First-principles data

r²SCAN predicts that CdZn7S5Se3 (P3m1, No. 156) has an a of 3.920 Å and a unit cell dimension c of 25.76 Å.